First-principles data

## polar orthorhombic HfO2 (Pca21), substitutional Y impurity at the Hf site (YHf), spin-1 center in the +1 charge state, symmetry close to C1
r2SCAN on HSE06 geometries results
remark: a lower, rearranged state exists; the defect's images may have set the spin's place; the electron may be partly the host's own
total hafnium spin population: -0.08 electrons
total oxygen spin population: 2.07 electrons
total yttrium spin population: 0.00 electrons